First-principles data

1. zinc substituting for aluminum near the interface of amorphous Al2O3 on amorphous InGa3Zn2O8, 4.8 Å into the amorphous Al2O3 from interface 2, at a site bonded to 5 O: DFT (r2SCAN) (remark: one site in one model; shallow levels aren't counted; a stable charge may be missing) stable charge state at the a-InGa3Zn2O8 VBM 0.00 e, stable defect charge for the Fermi level at the bottom of the conduction band of amorphous InGa3Zn2O8 -1 e